amorphous Si3N4 with surface densities of 4.3 NH2 and 4.3 NH per nm², MoO2Cl2 adsorbed on a full inhibitor layer of butanoic acid (bound by nPrCOOH + NH2* → C4H7O2* + NH3; 4.3 per nm²), less one molecule per cell,, surface cell area 1.16 nm² by transition-state theory on HSE06-D3(BJ)//r2SCAN+rVV10 (remark: not checked against measurements; one patch of a glass that a learned potential made; the slab has a lower form; with estimated vibrations) → Arrhenius activation energy of molecular desorption (400 °C) 0.90 eV, log10 of the rate constant of molecular desorption in s⁻¹ (250 °C) 9.2, log10 of the rate constant of molecular desorption in s⁻¹ (400 °C) 11.1, log10 of the rate constant of molecular desorption in s⁻¹ (550 °C) 12.3
low-density a-InGaZnO4 (ρ = 5.24 g/cm³), Ga atom (neighbours O at 1.80, 1.85, 1.86 and 1.87 Å; nearest metal Zn at 2.98 Å; 2.5 Å from the defect) at interstitial H (charge +1; as a hydroxyl; nearest metals Ga at 2.4 Å, Ga at 2.5 Å, Zn at 2.9 Å, Zn at 3.1 Å and Ga at 3.2 Å) by LAK on r2SCAN geometries (remark: such values missed their lab check; a learned potential made the glass; the sign means little, as η is near 1) → quadrupole coupling C_Q of ⁷¹Ga -11.7 MHz, field-gradient asymmetry η 0.96